First-principles data

formula; space group; functional; remark; highest zone-center phonon [cm-1]
AuPd2Fe; P4/mmm; EAM (force field); without LO-TO splitting; 228
Sn2Mg5; Ibam; PBEsol; without LO-TO splitting; 275
ZnNbTi2; I4/mmm; PBEsol; without LO-TO splitting; 276
Ir3Rh3Pt; R-3; MACE-MPA-0 (machine-learned potential); without LO-TO splitting; 218
Al2VTi; I4/mmm; PBEsol; without LO-TO splitting; 340
ordered Mg0.25Hg0.5Zn0.25Te; R3m; PET-MAD-S 1.6 (machine-learned potential); without LO-TO splitting; 269
Zn2PAt; I-42d; PBEsol; without LO-TO splitting; 402
Ru5Ni3; P-6m2; PBEsol; without LO-TO splitting; 280
Sn2HfS2Se4; C2/m; PET-OMat-S+D3(BJ) (machine-learned potential); without LO-TO splitting; 298
ScZr4Co5; P4/mmm; PBEsol; without LO-TO splitting; 268
BiMg2N; R-3m; PET-MAD-S 1.6 (machine-learned potential); without LO-TO splitting; 441
La2CaAs2; P4/mbm; PET-OMat-S (machine-learned potential); without LO-TO splitting; 176
Sc2SnN; P63/mmc; PET-OMat-S (machine-learned potential); without LO-TO splitting; 457
Hf3BSe3; P21/m; SevenNet-l3i5 (machine-learned potential); without LO-TO splitting; 533
ordered Mg2In2.5Ga0.5; P-1; PET-OMat-S (machine-learned potential); without LO-TO splitting; 200
HfIn2; Cmmm; PET-OMat-S (machine-learned potential); without LO-TO splitting; 158
IrFe8; I4/mmm; PBEsol; without LO-TO splitting; 342
Pd2CaPAs; I4mm; PET-OMat-S (machine-learned potential); without LO-TO splitting; 327
Ag2AuBa4; C2/m; PBEsol; without LO-TO splitting; 108
AuAsO4; I-4; PBEsol; without LO-TO splitting; 790
AlIn2PAs2; I-4m2; PET-OMAD-S (machine-learned potential); without LO-TO splitting; 348
GaIn2Te2Se; Imm2; PET-OMAD-S (machine-learned potential); without LO-TO splitting; 142
BeBaPH; P3m1; PBEsol; without LO-TO splitting; 1471
CaPtCuGa2; I-4m2; PET-OMAD-S (machine-learned potential); without LO-TO splitting; 226